Task: estimate the HSE06@PBE result for a (10-10)-oriented surface of AlN (aluminum nitride) (t_film = 13.5 Å).
Answer: calculated bandgap 4.01 eV
Experimentally, bulk AlN (adamantine, P63mc) has a band gap of 6.2 eV (300 K).

Task: estimate the revPBE result for a (10-10)-oriented surface of LiAg intermetallic (space group P63/mmc, hexagonal) (t_film = 7.6 Å) (remark: doubtful: it includes the strain energy of another functional's geometry).
Answer: surface energy γ 0.56 J m-2

Q: What does vdW-DF give for a neutral Zr vacancy in ZrTa2Si6 (zirconium tantalum silicide) (space group C222, orthorhombic) (supercell size: 36 atoms)?
A: The D(E) averaged from about 0.4 eV below to about 0.4 eV above E_F is 0.293 states/eV per atom.

Task: estimate the vdW-DF-cx result for the (11-20) surface of TiNbCN (space group P3m1) (7.4 Å film).
Answer: calculated bandgap 0.00 eV

Task: estimate the PET-OMAD-S (machine-learned potential) result for InGa5As2P4 (space group P1, triclinic).
Answer: longitudinal wave velocity of the polycrystalline aggregate 5.096 km/s, shear sound speed (polycrystalline) 2.873 km/s and Debye temperature from elastic wave velocities 340.8 K

Task: estimate the DFT (PBE) result for C incorporated on the N sublattice in w-boron nitride (substituted fraction x = 1/18).
Answer: energy of substitution 4.18 eV

Task: estimate the PET-OMat-S (machine-learned potential) result for Al7P3Sb4 (space group C2, monoclinic).
Answer: shear modulus (VRH average) 35.24 GPa, VRH Young's modulus 88.64 GPa and maximum phonon frequency at Γ (simulation cell) 403.7 1/cm

Task: estimate the DFT (r2SCAN) result for a neutral C vacancy in LaB5C (space group P4mm) (56-atom cell, from the pure elements).
Answer: formation enthalpy 0.36 eV